Computed values

* HfSrSb$_6$ (#8), under 1.5 GPa: RPBE electronic density of states near the Fermi level (within about 0.2 eV) 0.456 states/eV per atom
* Au$_3$Co$_3$Mn$_2$ (#115): LDA (VWN) electronic density of states near the Fermi level (within about 0.2 eV) 0.877 states/eV per atom, DOS spin polarization near E$_F$ -43.38 %, largest local spin magnetic moment μ$_{spin}$ 3.576 Bohr magnetons